Computed values

SmNiBN (P4/nmm) by DFT (r2SCAN) -> bulk modulus 184 GPa
MoRe3B4 (P3m1) by DFT (r2SCAN) -> bulk modulus 339 GPa
KNaLi2Mg2Si2S8 (Pca21) by r²SCAN+rVV10 -> bulk modulus 30 GPa
HgIBr (Cmc21) by r²SCAN+rVV10 -> bulk modulus 11 GPa
Cu7Pd2Te12 (P-31m) by r²SCAN+rVV10 -> bulk modulus 74 GPa
Cu2Pd3O8 (C2/m) by r²SCAN+U -> bulk modulus 145 GPa
ordered Mg2.25Zn0.75N2 (P4/mmm) by DFT (r2SCAN) -> bulk modulus 90 GPa
Pt2AlSi3 (P-4m2) by DFT (r2SCAN) -> bulk modulus 167 GPa
La3RhAu5In3 (P3m1) by DFT (r2SCAN) -> bulk modulus 69 GPa
NiGaGe (F-43m) by DFT (r2SCAN) -> bulk modulus 121 GPa
LuSbS3 (Pnma) by r²SCAN+rVV10 -> bulk modulus 39 GPa
LiPr4Ga12 (Im-3m) by DFT (r2SCAN) -> bulk modulus 65 GPa